DFT results

(010) In2SiS3 surface (space group P-1), top layer In, then InS2, from the bulk band edges by DFT-HSE06 → VBM depth below vacuum 4.82 eV
Li3NbO4 (space group P2/c), (10-1) surface, ending in Li3NbO4 over Li3NbO4, from the bulk band edges by DFT-r2SCAN → VBM depth below vacuum 6.90 eV
PrY3S6 (space group P21/m), (001) surface, ending in S over YS, from the bulk band edges by DFT-HSE06 (remark: 4f levels left out) → VBM depth below vacuum 5.53 eV
(010) Y3Si5ON9 surface (space group Pbcm), top layer SiO (out of SiON2), then 2 N, from the bulk band edges by DFT-r2SCAN → VBM depth below vacuum 5.79 eV
(01-15) Ga2S3 surface (space group R-3m), top layer S, then Ga2S, from the bulk band edges by DFT-HSE06 → VBM depth below vacuum 6.26 eV
(100) Zr2O9As2 surface (space group C2/m), top layer ZrO3, then O, from the bulk band edges by DFT-HSE06 → VBM depth below vacuum 8.38 eV
(10-11) CaMnB2O6 surface (space group R-3), top layer O, then half a layer of Ca and B, from the bulk band edges by DFT-HSE06 → VBM depth below vacuum 7.84 eV
(20-1) Cr2NiSe4 surface (space group C2/m), top layer Se, then Cr, from the bulk band edges by DFT-r2SCAN → VBM depth below vacuum 5.34 eV
(100) FeSeO3F surface (space group P2_1/c), top layer O, then FeO, from the bulk band edges by DFT-HSE06 → VBM depth below vacuum 8.46 eV
(010) Al2(SO4)(OH)3Cl·6H2O surface (space group C2/c), top layer 2 H, then 2 O, from the bulk band edges by DFT-HSE06 → VBM depth below vacuum 8.24 eV
C5H10ErNO8 (space group P21), (10-2) surface, ending in H (out of HO) over H, O (out of 3 O), H2N (out of H4NO), half a plane of C, CH, H, H (out of CHO), O (out of HO2), HO (out of HO2), CO (out of CHO), half a plane of C, H2O (out of H4NO), 2 O (out of 3 O), Er, C, O (out of HO) and HO, from the bulk band edges by DFT-HSE06 (remark: 4f levels left out) → VBM depth below vacuum 7.53 eV
Tl2PtCl6 (space group Fm-3m), (110) surface, ending in 2 Cl over Tl2PtCl2, from the bulk band edges by r2SCAN+rVV10 → VBM depth below vacuum 7.32 eV
Cs6K3AlSb4 (space group P63/mmc), (0001) surface, ending in half a plane of Cs over Sb, from the bulk band edges by DFT-HSE06 → VBM depth below vacuum 2.48 eV
K2S2O8 (space group P-1), (100) surface, ending in K over O, from the bulk band edges by DFT-r2SCAN → VBM depth below vacuum 6.96 eV
(10-1) ordered Sr0.5Ca0.5O2 surface (space group C2), top layer 2 O, then SrCa, from the bulk band edges by DFT-r2SCAN → VBM depth below vacuum 4.84 eV
(10-10) WTiZnBa3O9 surface (space group P6_3mc), top layer half a layer of Ba2Zn2, then O, from the bulk band edges by DFT-HSE06 → VBM depth below vacuum 5.52 eV
(110) SnMg2SiP4 surface (space group I-4), top layer P, then MgSn, from the bulk band edges by DFT-HSE06 → VBM depth below vacuum 5.88 eV
(10-1) CoCu2B2O6 surface (space group P2_1/c), top layer O, then 2 Cu and 2 O, from the bulk band edges by r2SCAN+U → VBM depth below vacuum 5.95 eV
CsMnF4 (space group P4/n), (001) surface, ending in half a plane of Cs over Cs, from the bulk band edges by r2SCAN+U → VBM depth below vacuum 4.87 eV
CsAuCl4 (space group C2/c), (10-1) surface, ending in Cl over Cl and CsAu, from the bulk band edges by DFT-HSE06 → VBM depth below vacuum 8.02 eV
CuMg2AlSe4 (space group I-42m), (001) surface, ending in half a plane of Mg over 2 Se, from the bulk band edges by DFT-HSE06 → VBM depth below vacuum 7.22 eV
(001) Sr5As2OS surface (space group P4/mmm), top layer Sr, then As, from the bulk band edges by r2SCAN+rVV10 → VBM depth below vacuum 3.22 eV
(11-20) stillwellite-type BaBAsO5 surface, top layer 2 O, then 2 O, Ba2As2, 2 O, B (out of BaBAs), O, 2 O, half a layer of O and 2 B, from the bulk band edges by DFT-r2SCAN → VBM depth below vacuum 7.21 eV
(100) cubic GeV4S8 surface, top layer 2 S, then 2 S and 2 V, from the bulk band edges by DFT-r2SCAN → VBM depth below vacuum 5.29 eV